Calculations on VSe2 [P-3m1] with DFT (LDA) (remark: not the ground state; doubtful: it includes the strain energy of another functional's geometry) yield a formation energy of -0.72 eV per atom.
With optB88-vdW, we obtain for a nanosheet of LiTa2S4 [P-3m1, #164] (2-layer slab) a work function of 5.99 eV.